Calculated properties

We ran DFT-PBEsol on TiPtPdAu (I-4m2) and found that its E_f is -0.68 eV/atom.
When monoclinic KAuCl2 (#12) is calculated with DFT-r2SCAN, the V/N is 37.6 Å³/atom.
When a Nb-on-vanadium substitution in tetragonal Ti3VC2N2 (#123) (1 of 4 replaced) is calculated with DFT-PBEsol, the density of states within about 0.4 eV of the Fermi energy is 0.402 states/eV per atom.
We ran DFT-HSE06 on the cubic LaNiBi (110) surface (#216) (thickness t = 9.4 Å) (remark: doubtful: it includes the strain energy of another functional's geometry) and found that its E_surf is 0.94 J/m2.
When the orthorhombic MnFeGe (010) surface (#59) (thickness t = 7.5 Å) is calculated with HSE12s, the WF is 4.36 eV.
We ran DFT-HSE06 on monoclinic K2AuBr5 (#12) (remark: doubtful) and found that its effective mass of electrons is 0.34 m₀.
We ran DFT-r2SCAN on the triclinic InAlSe2 (100) surface (#2) (thickness t = 14.8 Å) and found that its E_vac − E_CBM is 3.77 eV.
When monoclinic Cd2ZnSeTe2 (#8) is calculated with Stillinger-Weber (force field), the shear modulus (VRH average) is 23.80 GPa, the polycrystalline Young's modulus (Hill) is 61.80 GPa, the ν_VRH is 0.298, the longitudinal wave velocity of the polycrystalline aggregate is 3.783 km/s, the transverse sound velocity v_t of the polycrystalline aggregate is 2.029 km/s and the Debye temperature derived from elastic moduli is 217.4 K.
We ran r²SCAN+D3(BJ) on an Ag-on-Te substitution in β-gallium telluride (1 of 16 replaced) and found that its ΔE_sub is 2.57 eV.
We ran PET-MAD-S 1.6 (machine-learned potential) on the tetragonal Ti6CN2 (001) surface (#136) (thickness t = 4.6 Å) and found that its E_surf is 2.93 J/m2.
We ran DFT-PBEsol on the tetragonal LaAu2Zn2 (100) surface (#139) (thickness t = 4.1 Å) (remark: doubtful) and found that its density of states within about 0.2 eV of the Fermi energy is 0.705 states/eV per atom.
We ran DFT-HSE06 on trigonal Si11C (#156) and found that its density of states within about 0.4 eV of the Fermi energy is 0.029 states/eV per atom.
When the hexagonal Hf6GaP2 (10-10) surface (#189) (thickness t = 18.5 Å) is calculated with optB88-vdW, the WF is 3.90 eV.
When a Fe-on-Pt substitution in rhombohedral Pt6Ga8Ge (#148) (1 of 12 replaced) is calculated with SG4, the density of states within about 0.4 eV of the Fermi energy is 0.263 states/eV per atom.
When the orthorhombic NiCu3 (001) surface (#59) (thickness t = 8.6 Å) is calculated with DFT-PBEsol, the E_surf is 1.83 J/m2.
When a neutral Zn vacancy in NiCu6Zn (P4/mmm) (32-atom cell) is calculated with DFT-r2SCAN, the average outward relaxation of the first-neighbor shell around the defect is -0.039 Å and the max. displacement of host atoms is 0.055 Å.